DFT results

compound & system & theory & remark & energy of the transition state relative to the gas-phase reactant [eV] \\
\hline
reaction Rh(EtCp)(cod)* → Rh(cyclo[C(CHCH3)CHCHCHCH])(cod)* + H* on Rh(111) precovered with 1.3 (EtCp) per nm² & 1.57 nm² cell, cod: 1,5-cyclooctadiene & optB88-vdW//rev-vdW-DF2 & the same calculation in rev-vdW-DF2 missed its lab check on clean surfaces' barriers; any barrier to entering the layer is left out & -0.89 \\
reaction Ru(hfac)2(CO)2* → Ru(CF3C(O)CC(CF3)O)(hfac)(CO)2* + H* on Ru(0001) & hfac: hexafluoroacetylacetonate & RPBE//rev-vdW-DF2 & - & 2.28 \\
SiClF$_3$_ads → SiClF$_2$_ads + F_ads on silicon-terminated TiSi$_2$(111) with the C54 structure & - & RPBE//rev-vdW-DF2 & DFT didn't follow the whole path & 1.20 \\
MoO$_2$Br$_2$* dissociation into MoO$_2$Br* and Br* on the Si-terminated (112) surface of tetragonal MoSi$_2$ with 12.1 preadsorbed O atoms per nm² & simulation cell of 1.24 nm² in the surface plane & optB88-vdW//rev-vdW-DF2 & the same calculation in rev-vdW-DF2 missed its lab check on clean surfaces' barriers; the layer has a lower arrangement that the search missed; the surface itself rearranges; the layer rearranges into a higher form than its reference, and a lower one may exist; may include a further rebuilding of the surface & 0.31 \\
surface reaction SiH$_3$OC(CH$_3$)(CHC(CH$_3$)(O))(ads) → acac(ads) + SiH$_3$(ads) on CoSi$_2$(111) with Si termination & acac: acetylacetonate & r2SCAN+rVV10//rev-vdW-DF2 & the same calculation in rev-vdW-DF2 missed its lab check & -0.55 \\
reaction Al(iPr-amd)I2* → Al(iPr-amd)I* + I* on Al/Co-terminated CoAl(110) & iPr-amd: N,N'-diisopropylacetamidinate & optB88-vdW//rev-vdW-DF2 & the same calculation in rev-vdW-DF2 missed its lab check; the program warned about an electronic state & -3.36 \\
reaction Ir(MeCp)(chd)* → Ir(cyclo[C(CH2)CHCHCHCH])(chd)* + H* on Ir(111) precovered with 3.7 NH per nm² & 1.61 nm² cell, chd: 1,3-cyclohexadiene & rev-vdW-DF2 & this method missed its lab check on clean surfaces' barriers; the search may have missed a lower arrangement of the layer; any barrier to entering the layer is left out & 0.17 \\
C$_2$H$_2$_ad → 2 CH_ad on Si/Ti-terminated Ti$_5$Si$_3$(0001) & - & r2SCAN+rVV10//rev-vdW-DF2 & the same calculation in rev-vdW-DF2 missed its lab check; the saddle has no imaginary mode on a rigid slab; run without spin, with rev-vdW-DF2's change with spin added; the program warned about an electronic state; the barrier may be too low, as DFT didn't follow the whole path & -2.74 \\